Computed values

With MACE-MPA-0 (machine-learned potential), we obtain for HfZrMo (I4mm) an energy of formation of 0.0 eV per atom. Calculations on CdSeTe4Zn4 (No. 44) with PBEsol yield an energy of formation of -0.4 eV per atom. With LDA, we obtain for Cd2Li2Ti (No. 83) (remark: doubtful: it includes the strain energy of another functional's geometry) an energy of formation of 0.0 eV per atom. With HSE06, we obtain for LaNa2S2SbTe2 (No. 10) an energy of formation of -1.2 eV per atom.